{"compound": "zincblende GaAs", "space_group": "F-43m", "system": "vacancy–silicon complex (Vac(Ga)–Si(As)), charge -1, spin 1/2, about Cs symmetry, nucleus: As with 4 Ga at 2.45 to 2.47 Å, 3.99 Å from the atom with the most spin, mean of 2 alike", "method": "PBEsol on HSE06 geometries", "remark": "this charge is never the stable one; not a gapped ground state in this method; the isotropic part lacks core polarization; in a test radical the isotropic part was over 25% off the all-electron value", "isotropic ⁷⁵As hyperfine coupling a [MHz]": 24.7, "axial ⁷⁵As hyperfine coupling b (A∥ = a + 2b) [MHz]": 9.64}